DFT results

Calculations on gray Se ((11-20) in-plane biaxial strain of -0.8%) with rev-vdW-DF2 yield an elastic strain energy of 0.747 meV per atom and a mean in-plane normal stress in the tension-positive convention of -0.542 GPa.
With DFT (r2SCAN), we obtain for L10 CuAu (uniaxial ε_[100] = +2%, ε⊥ = 0) (remark: doubtful) an elastic strain energy of 3.066 meV per atom.
Calculations on MgCa3O4 in Cmmm (under uniaxial strain of +0.8% in the [001] direction) with DFT (PBEsol) yield an elastic strain energy of 0.476 meV per atom and a uniaxial normal stress (compression negative) of 1.514 GPa.
With DFT (PBEsol), we obtain for AlZn3 in C2/m ((010) in-plane biaxial strain of -1%) (remark: doubtful: the k-mesh, or the interpolation on it, may be too coarse) an elastic strain energy of 1.443 meV per atom and a mean in-plane normal stress in the tension-positive convention of -1.333 GPa.
Calculations on ordered Ge0.5Si0.5O2 in I41md (under uniaxial strain of -1% in the [110] direction) with PET-OMat-S+D3(BJ) (machine-learned potential) yield an elastic strain energy of 0.517 meV per atom and a uniaxial normal stress (compression negative) of -2.076 GPa.
Calculations on CdSnZn2Te4 in I-4 (+0.75% uniaxial strain along [001]) with DFT (LDA) yield an elastic strain energy of 0.094 meV per atom and a uniaxial normal stress (compression negative) of 0.132 GPa.
With MACE-MPA-0 (machine-learned potential), we obtain for GeSiC in P3m1 (uniaxial ε_[0001] = -3%, ε⊥ = 0) an elastic strain energy of 8.968 meV per atom and a uniaxial normal stress (compression negative) of -7.030 GPa.
Calculations on Fr2AgGaF6 in Fm-3m (+0.75% biaxial strain in the (111) plane) with DFT (PBEsol) yield an elastic strain energy of 0.423 meV per atom and a mean in-plane normal stress in the tension-positive convention of 0.513 GPa.
With SevenNet-l3i5 (machine-learned potential), we obtain for In3Al2AsSb4 in R3m (-1.5% biaxial strain in the (0001) plane) an elastic strain energy of 3.467 meV per atom and a mean in-plane normal stress in the tension-positive convention of -1.147 GPa.
With DFT (PBEsol), we obtain for ZrSi2CGe2 in Imm2 ((100) in-plane biaxial strain of -3%) (remark: doubtful) an elastic strain energy of 21.36 meV per atom.
Calculations on Ag8SF6 in R-3 ((10-10) in-plane biaxial strain of +0.5%) with DFT (r2SCAN) yield an elastic strain energy of 0.077 meV per atom and a mean in-plane normal stress in the tension-positive convention of 0.160 GPa.
Calculations on HgTe in F-43m (-1.5% uniaxial strain along [110], other dimensions held) with PET-MAD-S 1.6 (machine-learned potential) yield an elastic strain energy of 1.323 meV per atom and a uniaxial normal stress (compression negative) of -0.828 GPa.
Calculations on Ag4NaCl5 in I4/mmm (uniaxial ε_[001] = +1.5%, ε⊥ = 0) with DFT (PBEsol) yield an elastic strain energy of 0.995 meV per atom and a uniaxial normal stress (compression negative) of 1.003 GPa.
Calculations on B1 YN (under uniaxial strain of +3% in the [001] direction) with TM yield an elastic strain energy of 10.99 meV per atom and a uniaxial normal stress (compression negative) of 7.831 GPa.
With DFT (PBEsol), we obtain for AuCa2O2Br in R-3m ((0001) in-plane biaxial strain of -1.5%) an elastic strain energy of 3.484 meV per atom and a mean in-plane normal stress in the tension-positive convention of -1.953 GPa.
With DFT (PBEsol), we obtain for Bi2O2Se in I4/mmm (+3% (100) biaxial strain, out-of-plane dimension fixed) an elastic strain energy of 18.20 meV per atom and a mean in-plane normal stress in the tension-positive convention of 4.972 GPa.